{"formula": "Ba4GeP", "sg": "P4/mmm", "case": "As substituting for P, 1 in 4", "xc": "MS0", "substitutional energy [eV]": -0.17}